At the PBEsol ΔSCF on r2SCAN+rVV10 geometries level, a C atom (in a molecule with no bond to the surface; bonded to 3 H and C; C-C 1.54 Å; one of 5 alike) of intact adsorbed 2,2,6,6-tetramethyl-3,5-heptanedione (enol) on low-cristobalite SiO2 (101) facet carrying trimethylsilyloxy groups at 2.4/nm² and OH at 2.4/nm² (coverage 0.61 per nm²) (remark: its lab check passed, but had no case like this; one of several forms of this termination) shows a C 1s core ionization energy (relative to the vacuum level of the surface with no adsorbate, calibrated using one experimental peak) of 290.13 eV.

According to r2SCAN+rVV10, the band of the Hf-N stretch of NH bonded to C and Hf (mixed with the skeletal bend at C bonded to two C and N; skeletal bend at Hf bonded to N and six O; the lower in wavenumber of 2 such; one mode per cell) at the reacting site after the step OH* + aniline → NHPh* + H2O on hydroxylated monoclinic HfO2(-111) slab carrying 2.3 bridging and 2.3 terminal OH groups per square nanometer (1.3 nm² cell) (remark: not checked against measurements; the product may have lower forms; less sure, as it couples to atoms that were held) has an infrared band strength per cell for out-of-plane polarisation of 7.9 km/mol.